Calculated properties

[r2SCAN+rVV10] Mg2InBi2 (P4/mbm): formation energy from the elements = -0.07 eV per atom
[r2SCAN] Y3Mg2Au3Zn (Amm2): formation energy from the elements = -0.74 eV per atom
[r2SCAN] Cs2LiCr(CN)6 (P21/c): formation energy from the elements = -0.25 eV per atom
[r2SCAN] Al3BC3 (P63/mmc): formation energy from the elements = -0.21 eV per atom
[r2SCAN+U+rVV10] Tl2MnAuBr6 (P1): formation energy from the elements = -0.75 eV per atom
[r2SCAN] AlPO4 (P21): formation energy from the elements = -2.85 eV per atom [observed: AlPO4 (hexagonal, P3121): formation enthalpy -1734 kJ/mol (298.15 K)]
[r2SCAN] Hf3Pd2Zn3 (P-62m): formation energy from the elements = -0.39 eV per atom
[r2SCAN] ordered Sr0.5Ca0.5Mg (P4/mmm): formation energy from the elements = -0.06 eV per atom
[r2SCAN] Sr3Cu2In7 (R-3m): formation energy from the elements = -0.39 eV per atom
[r2SCAN+rVV10] Ba5In2As6 (Pbam): formation energy from the elements = -1.16 eV per atom
[r2SCAN] EuSb2O6 (P-31m): formation energy from the elements = -2.06 eV per atom
[r2SCAN] YMgNiPd (F-43m): formation energy from the elements = -0.47 eV per atom
[r2SCAN] ScPd2In2 (P-3m1): formation energy from the elements = -0.74 eV per atom
[r2SCAN] Y2CoIr3Si4 (P-4m2): formation energy from the elements = -1.01 eV per atom
[r2SCAN] Sr3ZnGe2 (Pnma): formation energy from the elements = -0.59 eV per atom
[r2SCAN] IrSi2 (Fm-3m): formation energy from the elements = -0.53 eV per atom
[r2SCAN+U] CuMnCr2O6 (P1): formation energy from the elements = -1.88 eV per atom
[r2SCAN] Tb3Ru4Al12 (P63/mmc): formation energy from the elements = -0.72 eV per atom
[r2SCAN] CuSbF6 (P-31c): formation energy from the elements = -2.18 eV per atom
[r2SCAN] Ca2AgSi (Fm-3m): formation energy from the elements = -0.39 eV per atom
[r2SCAN+rVV10] Ba2Pt4AgBi3 (P-4m2): formation energy from the elements = -0.60 eV per atom
[r2SCAN+U] RaNp(PO4)2 (C2/c): formation energy from the elements = -3.13 eV per atom
[r2SCAN] LaGeSi (Immm): formation energy from the elements = -0.69 eV per atom
[r2SCAN] Mg2Ag8Al (Immm): formation energy from the elements = -0.05 eV per atom
[r2SCAN] U2PH2Se (P-3m1): formation energy from the elements = -1.14 eV per atom
[r2SCAN+rVV10] SrPa2Se5 (I4/mcm): formation energy from the elements = -1.82 eV per atom
[r2SCAN] CaPdSi (Imm2): formation energy from the elements = -0.80 eV per atom
[r2SCAN+rVV10] C11H13ON4Cl (P1): formation energy from the elements = -0.09 eV per atom
[r2SCAN] La2RuRhB2N2 (P-4m2): formation energy from the elements = -1.13 eV per atom
[r2SCAN+rVV10] CdGaAlSe4 (I-4): formation energy from the elements = -0.84 eV per atom
[r2SCAN] Cm(CO3)F (P-62m): formation energy from the elements = -2.77 eV per atom
[r2SCAN] Ti6ZnAl3 (P21/m): formation energy from the elements = -0.32 eV per atom